DFT results

N at the (11$\bar{2}$1)[1$\bar{1}$00] symmetric tilt grain boundary of hcp Ru, areal solute density 1/0.84 nm⁻² / DFT-PBEsol (remark: the same calculation in r2SCAN missed its lab check) / segregation energy from an interstitial site in bulk Ru (negative if bound) (most stable site) -0.53 eV